Simulation summary

amorphous In-Ga-Zn oxide (In:Ga:Zn = 2:1:2), In atom (bonded to 5 O; to 6 O without the defect; 2.45 Å from the defect) at an O vacancy (charge 0; the missing O was bonded to 2 In and 2 Zn; nearest metals Zn at 1.8 Å, In at 1.9 Å, Zn at 2.2 Å, In at 2.5 Å and In at 2.9 Å)
functional: HSE06 on r2SCAN geometries
remark: such values missed their lab check, which had only other elements; a learned potential made the glass; it may ionize in a larger cell
C_Q(¹¹⁵In): 287 MHz

amorphous In-Ga-Zn oxide (In:Ga:Zn = 3:1:2), In atom (bonded to 6 O at 2.14 to 2.27 Å), defect-free, quenched sample 1
functional: LAK on r2SCAN geometries
remark: such values missed their lab check, which had only other elements; a learned potential made the glass
C_Q(¹¹⁵In): 111 MHz

In-Ga-O in the amorphous phase (In:Ga at. ratio 1:1), In atom (bonded to 6 O at 2.03 to 2.36 Å), defect-free, melt-quenched sample 2
functional: LAK on r2SCAN geometries
remark: such values missed their lab check, which had only other elements; a learned potential made the glass; the sign means little, as η is near 1
C_Q(¹¹⁵In): -253 MHz

amorphous In-Ga-Zn-O (In:Ga:Zn = 1:3:2), In atom (bonded to 6 O; 3.87 Å from the defect) at an O vacancy holding two H (charge 0; as two H on metals; the missing O was bonded to 1 Ga and 3 Zn; nearest metals Ga at 1.8 Å, Zn at 2.0 Å, Zn at 2.2 Å, Zn at 2.2 Å and Ga at 3.0 Å)
functional: LAK on r2SCAN geometries
remark: such values missed their lab check, which had only other elements; a learned potential made the glass; the sign means little, as η is near 1
C_Q(¹¹⁵In): 177 MHz

amorphous In-Ga-Zn-O (In:Ga:Zn = 5:1:3), In atom (bonded to 5 O; to 6 O without the defect; 2.99 Å from the defect) at interstitial H (charge -1; as H on metal; nearest metals Zn at 1.6 Å, Zn at 1.7 Å, Zn at 2.9 Å, In at 2.9 Å and Ga at 3.0 Å)
functional: HSE06 on r2SCAN geometries
remark: such values missed their lab check, which had only other elements; a learned potential made the glass; usually not the lowest form at this charge
C_Q(¹¹⁵In): 258 MHz

In-Zn-O in the amorphous phase (In:Zn at. ratio 5:1), In atom (neighbours O at 2.09, 2.13, 2.18, 2.18 and 2.18 Å; H at 1.87 Å; nearest metal In at 3.13 Å; 1.87 Å from the defect) at an O vacancy holding one H (charge -1; as H on metal; the missing O was bonded to 3 In; nearest metals In at 1.9 Å, In at 2.0 Å, In at 2.4 Å, In at 2.7 Å and Zn at 4.0 Å)
functional: HSE06 on r2SCAN geometries
remark: such values missed their lab check, which had only other elements; a learned potential made the glass; the structure isn't a minimum in HSE06; it may ionize in a larger cell; metals trap two of the electrons, and in HSE06 such forms are almost never as stable as charge +1
C_Q(¹¹⁵In): 160 MHz
EFG asymmetry parameter η: 0.80

low-density a-InGaZnO4 (ρ = 5.53 g/cm³), In atom (bonded to 6 O; to 5 O without the defect; 3.80 Å from the defect) at interstitial H (charge -1; as H on metal; nearest metals Ga at 1.6 Å, Zn at 1.7 Å, Ga at 3.1 Å, Ga at 3.1 Å and Ga at 3.1 Å)
functional: r2SCAN
remark: such values missed their lab check, which had only other elements; a learned potential made the glass; usually not the lowest form at this charge
C_Q(¹¹⁵In): 277 MHz
EFG asymmetry parameter η: 0.67

amorphous In2O3, In atom (bonded to 6 O; 2.78 Å from the defect) at interstitial H (charge +1; as a hydroxyl; nearest metals In at 2.6 Å, In at 2.8 Å, In at 2.9 Å, In at 3.2 Å and In at 3.3 Å)
functional: LAK on r2SCAN geometries
remark: such values missed their lab check, which had only other elements; a learned potential made the glass
C_Q(¹¹⁵In): -221 MHz

amorphous In-Ga-Zn-O (In:Ga:Zn = 4:1:1), In atom (bonded to 5 O; to 6 O without the defect; 2.56 Å from the defect) at interstitial H (charge +1; as a hydroxyl; nearest metals Ga at 2.4 Å, In at 2.6 Å, In at 2.6 Å, In at 2.9 Å and Ga at 3.2 Å)
functional: HSE06 on r2SCAN geometries
remark: such values missed their lab check, which had only other elements; a learned potential made the glass
C_Q(¹¹⁵In): -140 MHz

amorphous In-Zn oxide (In:Zn = 1:3), In atom (bonded to 5 O at 2.11 to 2.16 Å), defect-free, quenched sample 4
functional: r2SCAN with semicore states
remark: such values missed their lab check, which had only other elements; a learned potential made the glass
C_Q(¹¹⁵In): 245 MHz

In-Zn-O in the amorphous phase (In:Zn at. ratio 2:1), In atom (bonded to 5 O; 2.07 Å from the defect) at an O vacancy (charge +2; the missing O was bonded to 3 In and 1 Zn; nearest metals In at 2.1 Å, In at 2.2 Å, Zn at 2.3 Å, In at 2.7 Å and Zn at 3.2 Å)
functional: HSE06 on r2SCAN geometries
remark: such values missed their lab check, which had only other elements; a learned potential made the glass; includes a lasting rearrangement of the glass; the sign means little, as η is near 1
C_Q(¹¹⁵In): -348 MHz

amorphous In-Ga-Zn oxide (In:Ga:Zn = 10:1:1), In atom (bonded to 6 O at 2.14 to 2.27 Å), defect-free, quenched sample 4
functional: HSE06 on r2SCAN geometries
remark: such values missed their lab check, which had only other elements; a learned potential made the glass
C_Q(¹¹⁵In): 174 MHz